Within r2SCAN, the 119Sn Mössbauer spectrum of Ba2Pd4ZnSn3 (space group P-4m2) is found to have a mean isomer shift against CaSnO3 or SnO2 of 1.91 mm/s.
Within HSE06, KTl₂ReCl₈ (space group P2/m) is found to have a calculated band gap of 0.00 eV.
Within r2SCAN, Hf₂MnGa₆ (space group C2/m) is found to have a volume of 16.7 Å³/atom.
Na₃Sc₃HfO₈ (space group R3̄m) was studied in r2SCAN, where its volume equals 12.7 Å³/atom.
MoCr (space group Pm3̄m) was studied in r2SCAN, where its nearest neighbours (Mo–Cr) equals 2.61 Å.
Within r2SCAN, ScPdAu₄ (space group C2/m) is found to have a states at Fermi level with spin-orbit coupling of 0.40 per eV per atom.
Within r2SCAN+rVV10, Tl₂Rh₂USe₆ (space group C2/m) is found to have an electrons per atom (filled shells, U 5f) of 3.0, a band centre from the Fermi level (filled shells, U 5f) of -1.18 eV, an electrons per atom (filled shells, Se 4p) of 4.3 and a band centre from the Fermi level (filled shells, Se 4p) of -3.66 eV.
Na₂Co(SeO₄)₂ (space group P1̄) was studied in r2SCAN+U, where its formation energy equals -1.29 eV/atom.
SrCaPt₂Ga₄ (space group Amm2) was studied in r2SCAN, where its width of hyperbolic range equals 0.00 eV and its mean interband ε2 from 800 to 2500 nm equals 31.
Within r2SCAN, TaNb₂Mn₈Al (space group P3m1) is found to have a states at Fermi level with spin-orbit coupling of 0.67 per eV per atom and a cohesive energy with spin-orbit coupling of 4.22 eV/atom.
K₅V₂S₆ (space group C2/c) was studied in r2SCAN+rVV10, where its formation energy equals -1.37 eV/atom.
NaPaNp₂O₈ (space group C2) was studied in r2SCAN, where its formation energy equals -3.32 eV/atom.